First-principles data

DFT (r2SCAN) predicts that a Si dangling bond (backed by two C and one O) with added H near the interface of SiO2 on 3C-SiC(001) (0.8 Å into the 3C-SiC from interface 2) (remark: one site in one model; a lower structure may be missing; the same calculation in HSE06 missed its lab check) has an Eb(H) at constant q = 0 (vs. free H atom, Eb > 0 means bound) of 3.39 eV, a binding energy (positive if bound) relative to a free H atom (Fermi level at the VBM of 3C-SiC) of 1.96 eV, a binding energy (positive if bound) relative to a free H atom (Fermi level at mid-gap of 3C-SiC) of 2.82 eV and a binding energy (positive if bound) relative to a free H atom (Fermi level at the CBM of 3C-SiC) of 3.39 eV.